Simulation summary

compound; system; method; remark; quadrupolar coupling constant of ⁹¹Zr [MHz]; atomic spin population (Voronoi partitioning) [electrons]
monoclinic zirconium oxide; Sc–Al defect pair (Sc_{Zr}–Al_{Zr}), charge -1, spin 1/2, about C1 symmetry, nucleus: Zr with 7 O at 2.05 to 2.31 Å, 2.31 Å from the atom with the most spin; PBEsol on HSE06 geometries; this charge is never the stable one; -37.8; -0.012